Simulation summary

Calculations on rhombohedral La4 O12 Ti3 (#148) with DFT (r2SCAN) yield a ΔHf of -3.65 eV/atom.

Calculations on monoclinic La2 N3 W1 (#15) with DFT (r2SCAN) yield a ΔHf of -1.29 eV/atom.

Calculations on tetragonal Ca2 O7 Si2 Zn1 (#113) with DFT (r2SCAN) yield a ΔHf of -3.00 eV/atom.

With DFT (r2SCAN), we obtain for tetragonal Ba1 La2 O2 (#139) (spin-unpolarized) a ΔHf of -2.42 eV/atom.

With DFT (r2SCAN), we obtain for rhombohedral B1 Zr2 (#166) a ΔHf of -0.50 eV/atom.

Calculations on orthorhombic Ga2 Ni3 Sr1 (#65) with DFT (r2SCAN) yield a ΔHf of -0.30 eV/atom.

With r2SCAN+D4, we obtain for Sc2SBr2 (R-3m) a ΔHf of -2.00 eV/atom.

With DFT (r2SCAN), we obtain for epsilon-iron monosilicide a ΔHf of -0.28 eV/atom. Experimentally, it has a formation enthalpy of -80.33 kJ/mol (298 K).

Calculations on wurtz-stannite CZSiS with r2SCAN+rVV10 yield a ΔHf of -0.68 eV/atom.

Calculations on rhombohedral Mg1 Pd5 (#155) with DFT (r2SCAN) yield a ΔHf of -0.31 eV/atom.

With r2SCAN+rVV10, we obtain for monoclinic Sb3 Se6 Y1 (#11) a ΔHf of -0.74 eV/atom.

Calculations on tetragonal Al2 V1 Zn1 (#139) with DFT (r2SCAN) yield a ΔHf of -0.20 eV/atom.

Calculations on monoclinic Mo2 O11 Te1 Zn3 (#12) with r2SCAN+U yield a ΔHf of -1.75 eV/atom.

Calculations on monoclinic Al2 La4 O9 (#14) with hybrid DFT (HSE06) yield a ΔHf of -3.48 eV/atom.

With r2SCAN+rVV10, we obtain for Ho2O2(CN2) (P-3m1) a ΔHf of -2.48 eV/atom.

Calculations on orthorhombic K2 S2 Se1 (#36) with r2SCAN+rVV10 yield a ΔHf of -0.97 eV/atom.

Calculations on hexagonal Au2 Bi1 La1 (#194) with r2SCAN+rVV10 yield a ΔHf of -0.79 eV/atom.

Calculations on CdZn4Te5 (P3m1) with hybrid DFT (HSE06) yield a ΔHf of -0.60 eV/atom.

Calculations on hexagonal strontium indium oxide (#173) with r2SCANh yield a ΔHf of -2.01 eV/atom.

With DFT (r2SCAN), we obtain for calcite lutetium orthoborate a ΔHf of -3.32 eV/atom.

With r2SCAN+rVV10, we obtain for orthorhombic Hf3 N1 Zn1 (#63) a ΔHf of -1.02 eV/atom.

With r2SCAN+U, we obtain for triclinic Bi4 Fe3 Mn1 O12 (#1) a ΔHf of -1.56 eV/atom.

Calculations on rhombohedral Ag2 Li2 Sb2 Sr1 (#166) with DFT (r2SCAN) yield a ΔHf of -0.68 eV/atom.

With DFT-PBEsol, we obtain for LiLa3Se4 (Pm-3m) a ΔHf of -1.88 eV/atom.